WC gives YSc4N5 (space group R-3m) a computed energy gap between occupied and unoccupied states of 0.000 eV.
PBE+D3 gives the Cd(In) defect (site 1 of 5) in In5AlAs6 (space group P3m1, trigonal) (1 in 15) a computed energy gap between occupied and unoccupied states of 0.000 eV.
rVV10 predicts that the neutral V(C) defect (site 1 of 2) in graphite (C) (space group P63/mmc, hexagonal) (48-atom cell) has a computed energy gap between occupied and unoccupied states of 0.000 eV.
HSE06 predicts that a neutral Al vacancy (site 2 of 3) in In3Al3As2Sb4 (space group P3m1) (48-atom cell) has a computed energy gap between occupied and unoccupied states of 0.000 eV.
PBEsol predicts that C40 WSi2 has a computed energy gap between occupied and unoccupied states of 0.028 eV.
PBE+D3(BJ) predicts that the neutral V(Ga) defect (site 4 of 8) in Ga2TeSe (space group P3m1, trigonal) (48-atom cell) has a computed energy gap between occupied and unoccupied states of 0.000 eV.
r2SCAN gives In4AlP3Sb2 (space group Cm, monoclinic) a computed energy gap between occupied and unoccupied states of 0.000 eV.
r2SCAN gives the Cl(Se) defect (next to 6 Pb) in Pb2SnSe3 (space group P-3m1, trigonal) (1 in 12) a computed energy gap between occupied and unoccupied states of 0.000 eV.